Simulation summary

Task: estimate the r2SCAN ΔSCF on r2SCAN+rVV10 geometries result for a surface Zr atom (bonded to 6 O, and to O of the adsorbate; 1.3 Å below the adsorbate-free surface's top heavy atom) beside the adsorbed product of the step O-Hf(NMe2)3* + H2O → O-Hf(NMe2)2(OH)* + HNMe2 (earlier: Hf(NMe2)4 binds at O-H and loses NMe2 as HNMe2) on surface-hydroxylated m-ZrO2(-111) (4.5 OH_br/nm²) (coverage 0.75 per nm²) (remark: its lab check passed, but had no case like this; the product may have lower forms; less sure, as electrons probably drifted into a level that the hole pulls down; less sure for a transition metal in a compound).
Answer: Zr 3d5/2 chemical shift referenced to the substrate's own Zr 3d5/2 line 0.30 eV and final-state relaxation term in BE(Zr 3d5/2) − BE(substrate Zr 3d5/2) 0.11 eV

Task: estimate the HSE06 ΔSCF on r2SCAN+rVV10 geometries result for a Zr atom (in C12H29O4Zr; bonded to 4 O, and to 2 O of the surface) of reacted Zr(OiPr)4 (turned into C12H29O4Zr (with H from the slab, on O)) on (101) face of alpha-cristobalite SiO2 carrying 4.9 hydroxyls per square nanometre as single silanols (coverage 0.61 per nm²) (remark: not checked against measurements; other products may be lower; less sure for a transition metal in a compound).
Answer: core-level Zr 3d5/2 binding-energy shift (relative to Zr bonded to 4 O in gaseous Zr(OiPr)4) 0.08 eV